Simulation summary

* HfZrO4 (Pc), Sb on Hf's site, net spin 1 μB at charge -2 and 0 μB at charge -3, in a metastable form at charge -2: r²SCAN (remark: one charge is never the lowest (negative U); the same atoms are lower as another defect; the host also self-traps holes; such barriers missed their lab check, and real ones can be far lower) Marcus-theory energy barrier to hole capture, initial charge -3 1.75 eV
* diamond cubic elemental silicon, substitutional B complexed with interstitial Si, net magnetization 1 μB (q = 0), 0 μB (q = -1): HSE (remark: one charge is never the lowest (negative U); such barriers missed their lab check, and real ones can be far lower) Marcus barrier height for electron trapping at the defect with charge 0 0.01 eV, Marcus-theory energy barrier to hole capture, initial charge -1 0.30 eV
* 3C-carborundum (F-43m, #216), Mo replacing Si, net magnetization 0 μB (q = +2), 1 μB (q = +1): HISS (remark: such barriers missed their lab check, and real ones can be far lower) Marcus barrier height for electron trapping at the defect with charge +2 1.95 eV, classical h⁺ capture barrier (CCD curve crossing, q_initial = +1) 0.06 eV, Marcus-theory energy barrier to hole capture, initial charge +1 0.06 eV
* beta-Ga2O3 (C2/m), Li on Ga's site next to a vacancy of O, on the Ga site with 4 O neighbours at a mean 1.84 Å and the O site with 3 Ga neighbours at a mean 1.91 Å, net spin 2 μB at charge +2 and 1 μB at charge +1: DD-r²SCAN (remark: the host also self-traps holes; such barriers missed their lab check, and real ones can be far lower) Marcus-theory energy barrier to hole capture, initial charge +1 0.00 eV
* wurtzite gallium mononitride (P63mc, #186), Si replacing Ga complexed with the Ga vacancy, net magnetization 1 μB (q = +1), 2 μB (q = 0): r²SCAN (remark: the spin is unsure; may be a broken-symmetry spin state; such barriers missed their lab check, and real ones can be far lower) Marcus barrier height for electron trapping at the defect with charge +1 1.95 eV, Marcus-theory energy barrier to hole capture, initial charge 0 0.00 eV
* bixbyite In2O3 (Ia-3), Na on In's site, on the In site with 6 O neighbours at a mean 2.19 Å, net spin 1 μB at charge +1 and 0 μB at charge 0: HISS (remark: the same atoms are lower as another defect; the carrier changes its orbital on the way; the host also self-traps holes; such barriers missed their lab check, and real ones can be far lower) Marcus-theory energy barrier to hole capture, initial charge 0 0.01 eV
* alpha-germanium, substitutional Si complexed with a single vacancy, net magnetization 2 μB (q = -2), 1 μB (q = -3): HISS (remark: the spin is unsure; the pair isn't bound at some charges; other motions may carry the capture; the carrier moves to other atoms on the way, and a lower barrier may exist; such barriers missed their lab check, and real ones can be far lower) Marcus-theory energy barrier to hole capture, initial charge -3 0.95 eV
* anatase titanium(IV) oxide, Ti vacancy, μ_tot(q = -1) = 1 μB, μ_tot(q = -2) = 0 μB, q = -2 in a metastable atomic configuration: DD-r²SCAN (remark: one charge is never the lowest (negative U); the host also self-traps holes; such barriers missed their lab check, and real ones can be far lower) Marcus-theory energy barrier to hole capture, initial charge -2 0.14 eV
* β-trisilicon tetranitride, C replacing Si complexed with Ge replacing Si, μ_tot(q = -2) = 0 μB, μ_tot(q = -3) = 1 μB, q = -2 in a metastable atomic configuration: HSE (remark: one charge is never the lowest (negative U); other motions may carry the capture; one vibration describes it poorly; from an extrapolated curve; such barriers missed their lab check, and real ones can be far lower) Marcus-theory energy barrier to hole capture, initial charge -3 0.97 eV
* zinc-blende GaAs (F-43m), Zn on Ga's site next to a vacancy of Ga, net spin 2 μB at charge 0 and 1 μB at charge -1: HSE (remark: the same atoms are lower as another defect; it has rearranged away from the named sites; other motions may carry the capture; one vibration describes it poorly; such barriers missed their lab check, and real ones can be far lower) Marcus barrier height for electron trapping at the defect with charge 0 0.05 eV
* cassiterite (tin(IV) oxide), S replacing O, μ_tot(q = +6) = 0 μB, μ_tot(q = +5) = 1 μB, q = +5 in a metastable atomic configuration: DD-r²SCAN (remark: it has rearranged away from the named sites; one charge is never the lowest (negative U); the same atoms are lower as another defect; an unsure charge correction; one vibration describes it poorly; from an extrapolated curve; such barriers missed their lab check, and real ones can be far lower) Marcus barrier height for electron trapping at the defect with charge +6 0.12 eV, Marcus-theory energy barrier to hole capture, initial charge +5 0.03 eV
* α-quartz silicon(IV) oxide, Sn replacing Si complexed with the Si vacancy, net magnetization 0 μB (q = -2), 1 μB (q = -3): r²SCAN (remark: the same atoms are lower as another defect; a lower electronic state was found; it has rearranged away from the named sites; one charge is never the lowest (negative U); an unsure charge correction; other motions may carry the capture; one vibration describes it poorly; from an extrapolated curve; such barriers missed their lab check, and real ones can be far lower) Marcus-theory energy barrier to hole capture, initial charge -3 0.34 eV